Computed values

With r²SCAN, we obtain for Sc2HfRu3Ge3 (Amm2) a plasma frequency of 3.59 eV, a rms Fermi velocity of 4.74 ×10⁵ m/s, a resistivity times mean free path of 18.9 ×10⁻¹⁶ Ω m², a lowest plasma frequency of 1.14 eV, a highest plasma frequency of 5.95 eV and a resistivity times mean free path along best axis of 7.05 ×10⁻¹⁶ Ω m².

Calculations on Ac3CuMn2O9 (P-3m1) with r2SCAN+U yield a plasma frequency of 1.80 eV, a rms Fermi velocity of 5.02 ×10⁵ m/s, a resistivity times mean free path of 81.2 ×10⁻¹⁶ Ω m², a lowest plasma frequency of 1.63 eV, a highest plasma frequency of 1.88 eV and a resistivity times mean free path along best axis of 74.4 ×10⁻¹⁶ Ω m².

Calculations on MgZn6Ga8 (R-3) with r²SCAN yield a plasma frequency of 6.47 eV, a rms Fermi velocity of 9.45 ×10⁵ m/s, a resistivity times mean free path of 11.8 ×10⁻¹⁶ Ω m², a lowest plasma frequency of 6.14 eV, a highest plasma frequency of 7.08 eV and a resistivity times mean free path along best axis of 10.1 ×10⁻¹⁶ Ω m².

Calculations on Ta4Rh5Ir4 (I4/m) with r²SCAN yield a plasma frequency of 2.85 eV, a rms Fermi velocity of 2.66 ×10⁵ m/s, a resistivity times mean free path of 18.0 ×10⁻¹⁶ Ω m², a lowest plasma frequency of 2.70 eV, a highest plasma frequency of 3.12 eV and a resistivity times mean free path along best axis of 15.0 ×10⁻¹⁶ Ω m².

With r2SCAN+rVV10, we obtain for ordered Ba2.5Sr0.5Bi2 (C2/m) a plasma frequency of 0.51 eV, a rms Fermi velocity of 2.55 ×10⁵ m/s, a resistivity times mean free path of 521 ×10⁻¹⁶ Ω m², a lowest plasma frequency of 0.33 eV, a highest plasma frequency of 0.73 eV and a resistivity times mean free path along best axis of 288 ×10⁻¹⁶ Ω m².

With r²SCAN, we obtain for Y5SbS4 (Immm) a plasma frequency of 4.85 eV, a rms Fermi velocity of 6.90 ×10⁵ m/s, a resistivity times mean free path of 15.6 ×10⁻¹⁶ Ω m², a lowest plasma frequency of 3.92 eV, a highest plasma frequency of 5.66 eV and a resistivity times mean free path along best axis of 12.2 ×10⁻¹⁶ Ω m².

Calculations on Nb3BP (Cmcm) with r²SCAN yield a plasma frequency of 4.07 eV, a rms Fermi velocity of 4.46 ×10⁵ m/s, a resistivity times mean free path of 14.0 ×10⁻¹⁶ Ω m², a lowest plasma frequency of 3.85 eV, a highest plasma frequency of 4.42 eV and a resistivity times mean free path along best axis of 12.6 ×10⁻¹⁶ Ω m².

Calculations on ScMg2Au6 (C2/c) with r²SCAN yield a plasma frequency of 4.08 eV, a rms Fermi velocity of 5.60 ×10⁵ m/s, a resistivity times mean free path of 18.0 ×10⁻¹⁶ Ω m², a lowest plasma frequency of 3.61 eV, a highest plasma frequency of 4.37 eV and a resistivity times mean free path along best axis of 15.2 ×10⁻¹⁶ Ω m².

With r²SCAN, we obtain for La2Rh3PdP4 (P-4m2) a plasma frequency of 3.65 eV, a rms Fermi velocity of 4.38 ×10⁵ m/s, a resistivity times mean free path of 17.0 ×10⁻¹⁶ Ω m², a lowest plasma frequency of 2.22 eV, a highest plasma frequency of 4.19 eV and a resistivity times mean free path along best axis of 12.9 ×10⁻¹⁶ Ω m².

With r²SCAN, we obtain for Hf2TiCu4Si4 (Immm) a plasma frequency of 3.47 eV, a rms Fermi velocity of 3.86 ×10⁵ m/s, a resistivity times mean free path of 17.4 ×10⁻¹⁶ Ω m², a lowest plasma frequency of 3.14 eV, a highest plasma frequency of 3.91 eV and a resistivity times mean free path along best axis of 13.6 ×10⁻¹⁶ Ω m².

Calculations on Ti5P2Te4 (R-3m) with r2SCAN+rVV10 yield a plasma frequency of 1.82 eV, a rms Fermi velocity of 2.72 ×10⁵ m/s, a resistivity times mean free path of 46.3 ×10⁻¹⁶ Ω m², a lowest plasma frequency of 1.06 eV, a highest plasma frequency of 2.09 eV and a resistivity times mean free path along best axis of 34.4 ×10⁻¹⁶ Ω m².

With r²SCAN, we obtain for ScZr2NiCu2Al3 (Amm2) a plasma frequency of 3.01 eV, a rms Fermi velocity of 3.12 ×10⁵ m/s, a resistivity times mean free path of 17.9 ×10⁻¹⁶ Ω m², a lowest plasma frequency of 2.62 eV, a highest plasma frequency of 3.52 eV and a resistivity times mean free path along best axis of 13.2 ×10⁻¹⁶ Ω m².

Calculations on Y3Cu8Zn3 (Immm) with r²SCAN yield a plasma frequency of 4.18 eV, a rms Fermi velocity of 4.68 ×10⁵ m/s, a resistivity times mean free path of 14.4 ×10⁻¹⁶ Ω m², a lowest plasma frequency of 3.75 eV, a highest plasma frequency of 4.79 eV and a resistivity times mean free path along best axis of 11.4 ×10⁻¹⁶ Ω m².

Calculations on MgHf8 (I4/mmm) with r²SCAN yield a plasma frequency of 2.52 eV, a rms Fermi velocity of 2.89 ×10⁵ m/s, a resistivity times mean free path of 24.2 ×10⁻¹⁶ Ω m², a lowest plasma frequency of 2.20 eV, a highest plasma frequency of 2.67 eV and a resistivity times mean free path along best axis of 22.3 ×10⁻¹⁶ Ω m².

Calculations on Sc6GeAs3S2 (C2/m) with r²SCAN yield a plasma frequency of 3.30 eV, a rms Fermi velocity of 6.32 ×10⁵ m/s, a resistivity times mean free path of 30.4 ×10⁻¹⁶ Ω m², a lowest plasma frequency of 2.90 eV, a highest plasma frequency of 3.57 eV and a resistivity times mean free path along best axis of 26.5 ×10⁻¹⁶ Ω m².

With r²SCAN, we obtain for TaMn (Pm-3m) a plasma frequency of 4.57 eV, a rms Fermi velocity of 7.28 ×10⁵ m/s and a resistivity times mean free path of 17.1 ×10⁻¹⁶ Ω m².

Calculations on LaPtIn5 (P4/mmm) with r²SCAN yield a plasma frequency of 5.21 eV, a rms Fermi velocity of 7.85 ×10⁵ m/s, a resistivity times mean free path of 15.2 ×10⁻¹⁶ Ω m², a lowest plasma frequency of 4.42 eV, a highest plasma frequency of 5.56 eV and a resistivity times mean free path along best axis of 13.6 ×10⁻¹⁶ Ω m².

Calculations on L12 YPd3 with r²SCAN yield a plasma frequency of 4.70 eV, a rms Fermi velocity of 7.14 ×10⁵ m/s and a resistivity times mean free path of 16.6 ×10⁻¹⁶ Ω m².

Calculations on BaAuGa11 (C2/m) with r²SCAN yield a plasma frequency of 5.71 eV, a rms Fermi velocity of 8.54 ×10⁵ m/s, a resistivity times mean free path of 13.9 ×10⁻¹⁶ Ω m², a lowest plasma frequency of 5.13 eV, a highest plasma frequency of 6.21 eV and a resistivity times mean free path along best axis of 11.9 ×10⁻¹⁶ Ω m².

With r²SCAN, we obtain for Y2Ir3PtGe4 (P-4m2) a plasma frequency of 3.92 eV, a rms Fermi velocity of 5.59 ×10⁵ m/s, a resistivity times mean free path of 18.4 ×10⁻¹⁶ Ω m², a lowest plasma frequency of 2.09 eV, a highest plasma frequency of 4.57 eV and a resistivity times mean free path along best axis of 13.5 ×10⁻¹⁶ Ω m².

With r²SCAN, we obtain for W2As3 (P2_1/m) a plasma frequency of 2.31 eV, a rms Fermi velocity of 3.18 ×10⁵ m/s, a resistivity times mean free path of 32.1 ×10⁻¹⁶ Ω m², a lowest plasma frequency of 1.62 eV, a highest plasma frequency of 2.98 eV and a resistivity times mean free path along best axis of 20.0 ×10⁻¹⁶ Ω m².

With r²SCAN, we obtain for MnAu6Sn (C2/m) a plasma frequency of 5.81 eV, a rms Fermi velocity of 8.71 ×10⁵ m/s, a resistivity times mean free path of 13.7 ×10⁻¹⁶ Ω m², a lowest plasma frequency of 5.37 eV, a highest plasma frequency of 6.05 eV and a resistivity times mean free path along best axis of 12.6 ×10⁻¹⁶ Ω m².

With r²SCAN, we obtain for Chevrel phase HoMo6Se8 a plasma frequency of 1.25 eV, a rms Fermi velocity of 1.53 ×10⁵ m/s, a resistivity times mean free path of 51.5 ×10⁻¹⁶ Ω m², a lowest plasma frequency of 0.86 eV, a highest plasma frequency of 1.78 eV and a resistivity times mean free path along best axis of 25.5 ×10⁻¹⁶ Ω m².

Calculations on Mo15S19 (P6_3/m) with r²SCAN yield a plasma frequency of 0.89 eV, a rms Fermi velocity of 1.11 ×10⁵ m/s, a resistivity times mean free path of 82.9 ×10⁻¹⁶ Ω m², a lowest plasma frequency of 0.47 eV, a highest plasma frequency of 1.04 eV and a resistivity times mean free path along best axis of 64.4 ×10⁻¹⁶ Ω m².